Calculated properties

crystal & symmetry & functional & wavelength (dip in reflectance) [nm] & reflectance (dip in reflectance) [%] \\
\hline
VMo & Imma & r²SCAN & 400 & 54 \\
tetragonal CaMg$_{8}$Ni$_{4}$ & I4/mmm, no. 139 & r²SCAN & 610 & 54 \\
Sc5Ti3N8 & R-3m & r²SCAN & 650 & 8 \\
orthorhombic MgHf$_{6}$Rh$_{5}$ & Immm, no. 71 & r²SCAN & 450 & 37 \\
orthorhombic Mg$_{2}$Sn$_{3}$ & Imma, no. 74 & r²SCAN & 430 & 43 \\
Zr6AlSn2 & P-62m & r²SCAN & 550 & 41 \\
orthorhombic Y$_{2}$InGe$_{2}$ & Cmmm, no. 65 & r²SCAN & 420 & 49 \\
tetragonal HfTi$_{4}$Rh$_{5}$ & P4/mmm, no. 123 & r²SCAN & 520 & 42 \\
orthorhombic ScZrRu & Ima2, no. 46 & r²SCAN & 570 & 52 \\
L21 Au$_{2}$TiIn & - & r²SCAN & 670 & 48 \\
Sr2Au3Ga4Al & P-4m2 & r²SCAN & 690 & 57 \\
tetragonal Sn$_{2}$Sb & I4/mmm, no. 139 & r2SCAN+rVV10 & 720 & 76 \\
orthorhombic Sr$_{2}$AgSn$_{3}$ & Pmm2, no. 25 & r²SCAN & 420 & 46 \\
hexagonal PrPdSb & P6$_{3}$/mmc, no. 194 & r²SCAN & 480 & 37 \\
cubic YScInAl & F-43m, no. 216 & r²SCAN & 480 & 54 \\
tetragonal Ca$_{4}$Pd$_{2}$N & I4/mmm, no. 139 & r²SCAN & 500 & 40 \\